Calculated properties

the aqueous cleavage of the Si-O bond of Si(CH=CH2)(OH)2-OSiH3 (a cluster model of a low-k film or a silane's monolayer) by HF with H3O⁺, 3 further explicit waters, etchant at 1 mol/L, its parts already together, associative path by ωB97M-V/SMD//B3LYP-D4 (remark: this method missed its lab check; the change with temperature is unreliable) → largest free energy barrier at 80 °C measured from the reactants or any preceding minimum 72.8 kJ/mol, base-10 logarithm of the per-bond Eyring rate in s⁻¹ at 80 °C and a pre-associated etchant concentration of 1 mol L⁻¹ 2.1
the aqueous cleavage of the Ge-Ge bond of GeH(GeH3)F-GeH3 (a cluster model of germanium) by HF, 3 further explicit waters, etchant at 1 mol/L, associative path by ωB97M-V/SMD//B3LYP-D4 (remark: this method missed its lab check; the change with temperature is unreliable; ωB97M-V's barriers for Ge and SiGe are far above those from measured etch rates) → largest free energy barrier at 80 °C measured from the reactants or any preceding minimum 153.7 kJ/mol, log10 of the per-bond transition state theory rate in s⁻¹ at 80 °C in 1 M etchant -9.9
splitting of the silicon model compound Si(OH)2F-SiH3 at the Si-Si bond by the OH⁻ anion in water, 3 extra explicit H2O, [etchant] = 1 M, associative pathway by ωB97M-V/SMD//B3LYP-D4 (remark: this method missed its lab check; the change with temperature is unreliable) → largest free energy barrier at 80 °C measured from the reactants or any preceding minimum 47.7 kJ/mol, log10 of the per-bond transition state theory rate in s⁻¹ at 80 °C in 1 M etchant 5.8
the aqueous cleavage of the Mo-O bond of MoO2(OH)-OMoO2OH (a cluster model of MoO3) by acetic acid, 3 further explicit waters, etchant at 1 mol/L, a path on which the metal first binds the new group by ωB97M-V/SMD//B3LYP-D4 (remark: this method missed its lab check; the change with temperature is unreliable; rough, as its top isn't a saddle; B3LYP-D4 and ωB97M-V disagree, so the saddle may be misplaced; the metal has fewer neighbors than in many solids, so may react far more easily than its film; the metal may hold too few waters; ωB97M-V's barriers on metals are below measured ones; forms with a further bridge, which can be much lower, were left out) → largest free energy barrier at 80 °C measured from the reactants or any preceding minimum 69.1 kJ/mol, log10 of the per-bond transition state theory rate in s⁻¹ at 80 °C in 1 M etchant 2.6
Ge–O bond cleavage in Ge(OH)F2-OGe(OH)3 (a cluster model of GeO2) by F⁻ in aqueous solution, 3 extra explicit H2O, [etchant] = 1 M, associative pathway by ωB97M-V/SMD//B3LYP-D4 (remark: this method missed its lab check; the change with temperature is unreliable) → largest free energy barrier at 80 °C measured from the reactants or any preceding minimum 28.3 kJ/mol, log10 of the per-bond transition state theory rate in s⁻¹ at 80 °C in 1 M etchant 8.7
Si(NH2)3-NHSiF3 + H3PO4 reaction in water (Si–N bond breaking, silicon nitride cluster model), 3 extra explicit H2O, [etchant] = 1 M, associative pathway by ωB97M-V/SMD//B3LYP-D4 (remark: this method missed its lab check; the change with temperature is unreliable; probably overstates the barrier, as another protonated group would leave first; ωB97M-V's Si-N barriers are far below those from measured etch rates) → Gibbs free energy barrier at 80 °C (largest rise from the reactants or any preceding minimum, including off-path minima) 129.5 kJ/mol, log10 of the per-bond transition state theory rate in s⁻¹ at 80 °C in 1 M etchant -6.3, Gibbs free energy barrier at 160 °C (largest rise from the reactants or any preceding minimum, including off-path minima) 131.2 kJ/mol, log10 of the per-bond transition state theory rate in s⁻¹ at 160 °C in 1 M etchant -2.9
cleavage of the Ge–Sn bond by HF in water for the Ge(OH)3-SnH3 cluster model of GeSn, 3 extra explicit H2O, [etchant] = 1 M, associative pathway by ωB97M-V/SMD//B3LYP-D4 (remark: this method missed its lab check; the change with temperature is unreliable) → largest free energy barrier at 80 °C measured from the reactants or any preceding minimum 145.5 kJ/mol, log10 of the per-bond transition state theory rate in s⁻¹ at 80 °C in 1 M etchant -8.7
the aqueous cleavage of the Zr-N bond of ZrF3-NHZr(OH)3 (a cluster model of the oxidised surface of a nitride of Zr) by OH⁻, 3 further explicit waters, etchant at 1 mol/L, hydrolysis by ωB97M-V/SMD//B3LYP-D4 (remark: this method missed its lab check; the change with temperature is unreliable; the metal has fewer neighbors than in many solids, so may react far more easily than its film; the metal may hold too few waters; ωB97M-V's barriers on metals are below measured ones; forms with a further bridge, which can be much lower, were left out) → largest free energy barrier at 80 °C measured from the reactants or any preceding minimum 43.3 kJ/mol, log10 of the per-bond transition state theory rate in s⁻¹ at 80 °C in 1 M etchant 6.5